Calculated properties

Compound; Space group; System; Method; Remark; Result
Li2CP2; I4/mmm; -; WC; without LO-TO splitting; top zone-centre optical mode 1210 cm^-1
IrRu; P4/mmm, #123; -; LDA; -; atomic volume 13 Å^3/atom
NTiZr; P4/nmm, #129; -; SevenNet-l3i5 (machine-learned potential); -; atomic volume 14 Å^3/atom
zinc-blende AlAs; F-43m; -1.5% uniaxial strain along [110]; SevenNet-l3i5 (machine-learned potential); -; "energy relative to the unstrained structure 1.417 meV/atom; σ (uniaxial, tension positive) -1.281 GPa"